At the r2SCAN level, F on O's site in amorphous InGaZnO4 (mean over sites) (remark: a learned potential made the glass; not checked against measurements; some sites trap no further electrons; some of its traps are shallow in r2SCAN, and may ionise in a larger cell) shows an Ec − ε(+/-) of -0.96 eV.